First-principles data

rock-salt KH; B3LYP; formation enthalpy -0.31 eV atom⁻¹; vs experimental value: formation enthalpy -0.301 eV/atom (cubic)
hexagonal close-packed Re; DFT-PBE; bulk elastic modulus 367 GPa; vs experimental value: bulk modulus 364.97 GPa (fourth-order Birch equation fit, zero pressure, shock-wave P-V fit)
Ag₇PbP₃S₁₂ [P2₁/c]; DFT-PBEsol; lattice parameter a 10.680 angstrom; b lattice parameter 9.755 angstrom; c-axis length 21.001 angstrom; angle between the a and c axes 119.01 deg
jacobsite (MnFe₂O₄); rev-vdW-DF2; isotropic modulus of rigidity 49.7 GPa; polycrystalline elastic modulus E 135 GPa; isotropic transverse contraction ratio 0.357; C11 202 GPa; C12 136 GPa; C13 136 GPa
rynersonite (CaTa₂O₆); HSE06, corrected for spin-orbit coupling; calculated band gap 5.09 eV; vs experimental value: CaTa2O6 (phase not stated): band gap 4.0 eV
α-ZrSi [Pnma]; PET-MAD (a learned potential that was trained on r2SCAN), at its own relaxed structure and not DFT's; formation enthalpy -1.00 eV atom⁻¹; vs experimental value: formation enthalpy -35.3 kcal/mol, or -0.765 eV/atom (B27, 298 K)
Cr3C2 [Pnma]; r2SCAN+rVV10; formation enthalpy -0.04 eV atom⁻¹; vs experimental value: formation enthalpy -85.35 kJ/mol
potassium blue bronze (K₃Mo₁₀O₃₀); rVV10; lattice parameter a 18.324 angstrom; b lattice parameter 7.619 angstrom; c-axis length 9.953 angstrom; angle between the a and c axes 117.59 deg